Within DFT (PBEsol), In4Al2P3N3 (No. 8) is found to have an E_f of -0.2 eV atom⁻¹.
Within SevenNet-l3i5 (machine-learned potential), HfTeO4 (No. 65) is found to have an E_f of -2.1 eV atom⁻¹.
Within PET-OMat-S (machine-learned potential), ordered CoGe0.5Si0.5 (No. 4) is found to have an E_f of -0.4 eV atom⁻¹.
Within rev-vdW-DF2, GeScSbTe4 (R3m) is found to have an E_f of -0.4 eV atom⁻¹.
Zn7S4Se3 (R3m) was studied in DFT (PBEsol), where its E_f equals -0.7 eV atom⁻¹.
TaV3Si3Ge (No. 25) was studied in DFT (PBEsol), where its E_f equals -0.3 eV atom⁻¹.
Within DFT (PBE), TaNiGa2 (I4/mmm) (remark: doubtful: it includes the strain energy of another functional's geometry) is found to have an E_f of 0.0 eV atom⁻¹.
Hf3ZrSe8 (Amm2) was studied in DFT (PBEsol), where its E_f equals -1.1 eV atom⁻¹.
Within DFT (r2SCAN), TaC (No. 160) is found to have an E_f of -0.2 eV atom⁻¹. In experiments on TaC (Fm-3m), the formation enthalpy is -146.4 kJ/mol, or -0.7587 eV/atom (single crystal, 298 K).
Within DFT (LDA), TaW3Se8 (No. 25) (remark: doubtful: it includes the strain energy of another functional's geometry) is found to have an E_f of -0.7 eV atom⁻¹.
Within AM05, ordered Ta0.25Nb0.75C (No. 25) (remark: doubtful: it includes the strain energy of another functional's geometry) is found to have an E_f of -0.4 eV atom⁻¹.
Within DFT (PBEsol), InGaNSb (No. 156) is found to have an E_f of 0.1 eV atom⁻¹.